Computed values

| formula | symmetry | functional | mean Bader charge (Mg) [e] | mean Bader charge (Tl) [e] | mean Bader charge (P) [e] |
|---|---|---|---|---|---|
| rhombohedral Mg1 P1 Tl1 | No. 166 | r²SCAN+rVV10 | 1.61 | 0.35 | -1.96 |